DFT results

| formula | space group | system | theory | result | experiment |
|---|---|---|---|---|---|
| Mg<sub>4</sub>PAsI<sub>2</sub> | P2/m | - | PBEsol | Mg–neighbour distance averaged over the 3 closest atoms 2.615 Å | - |
| MgLa<sub>2</sub>VO<sub>6</sub> | R-3 | - | PBEsol+DMFT | largest local d moment surviving at long times in the paramagnet 0.966 Bohr magnetons; instantaneous d-shell moment (maximum over sites) 1.519 Bohr magnetons | - |
| NbWIr2 | Pmmm | - | AM05 | average volume per atom 15.0 Å3/atom | - |
| ordered Hf<sub>0.25</sub>Zr<sub>0.25</sub>Ti<sub>0.5</sub>N | Cmmm | - | r2SCAN | density of states within about 0.2 eV of the Fermi energy 0.420 states/eV per atom | - |
| BaSrPBr | R3m | - | PBEsol | average volume per atom 33.3 Å3/atom | - |
| hcp Fe | P63/mmc | +1.5% biaxial strain in the (11-20) plane, other dimensions held | r2SCAN-L | calculated band-gap energy 0.00 eV | unstrained Fe (phase not stated): band gap 0 eV (a metal, no gap) |
| LuO<sub>2</sub> | C2/m | - | r2SCAN | unit cell dimension a 6.761 Å; b-axis length 3.577 Å; c-axis length 6.036 Å; crystal density 9.466 g/cm^3; average nearest-neighbor distance 1.958 Å; Lu–neighbour distance averaged over the 7 closest atoms 2.276 Å | - |
| ordered Hg<sub>0.6</sub>Zn<sub>0.4</sub>Te | I-4m2 | - | PBEsol | C44 23.85 GPa; Poisson's ratio ν<sub>H</sub> in the Hill approximation 0.332; polycrystalline longitudinal elastic wave velocity v<sub>l</sub> 3.066 km s⁻¹; shear sound speed (polycrystalline) 1.538 km s⁻¹; θ<sub>D</sub> from elastic constants 162.2 K | - |